Calculated properties

Task: estimate the PBEsol ΔSCF on r²SCAN+rVV10 geometries result for a C atom (in C5H8O2; bonded to O and 3 C; C-O 1.42 Å, C-C 1.49 to 1.52 Å) of reacted acetylacetone (enol) (turned into C6H11O2 (with CH3 from the slab, on Si)) on SiO2 (amorphous, Si-CH3 coverage 4.1 nm⁻²) (coverage 0.69 per nm²) (remark: its lab check passed, but had no case like this; one small patch, and a learned potential made the glass; other products may be lower).
Answer: C 1s XPS binding energy referred to the vacuum level of the surface before adsorption and calibrated to a single measured peak 291.41 eV

Q: What does PBEsol ΔSCF on r²SCAN+rVV10 geometries give for a C atom (bonded to 2 H, N and C; C-N 1.41 Å, C-C 1.52 Å) of intact adsorbed trimethyl(pyrrolidino)silane on (2×2)-O/Ru(0001) (0.25 ML, hcp hollow) (coverage 0.99 per nm²) (remark: its lab check passed, but had no case like this)?
A: The binding energy of the C 1s photoemission line (zero at the Fermi level, calibrated using one measured line) is 285.08 eV.

Task: estimate the PBEsol ΔSCF on r²SCAN+rVV10 geometries result for a C atom (in C5H15N2Si; bonded to 3 H and Si) of reacted SiMe2(NMe2)2 (split into C5H15N2Si (on Mo) and CH3 (on Mo)) on clean Mo(110) (coverage 0.89 per nm²) (remark: its lab check passed, but had no case like this; other products may be lower).
Answer: binding energy of the C 1s photoemission line (zero at the Fermi level, calibrated using one measured line) 284.00 eV

Q: What does HSE06 ΔSCF on r²SCAN+rVV10 geometries give for a C atom (in C5H13O2Si; bonded to 2 H, C and Si) of the adsorbed product of the step O-H* + Si(nPr)(OMe)3 → O-Si(nPr)(OMe)2* + MeOH on HfO2(-111) (monoclinic, hydroxylated, 2.3 terminal OH nm⁻² + 2.3 bridging OH nm⁻²) (coverage 0.76 per nm²) (remark: its lab check passed, but had no case like this; the product may have lower forms)?
A: The C 1s XPS binding energy referred to the vacuum level of the surface before adsorption and calibrated to a single measured peak is 288.86 eV.